DFT results

1. gas-phase protolysis Mo(N(CH3)2)4 + CH3CH(CH3)OH → Mo(CH3CH(CH3)O)(N(CH3)2)3 + HN(CH3)2: PBE0-D3(BJ)//ωB97X-D3(BJ) (remark: the same calculation in ωB97M-V missed its lab check on activation energies) activation enthalpy at 298 K (from separated reactants, singlet path) 10.5 kJ/mol